Cd₅OS₄ (No. 82) / HSE06 / theoretical Eg^dir: 1.74 eV / theoretical Eg (with SOC): 1.73 eV
K₂Sn₂Se₅ (No. 15) / HSE06 / theoretical Eg^dir: 1.84 eV / theoretical Eg (with SOC): 1.68 eV